Compound, Symmetry, System, Theory, Enthalpy relative to the P21/c phase [meV/atom]
TiO2, Pca21, pressure: 10 GPa, PET-MAD-S 1.6 (machine-learned potential), 34.94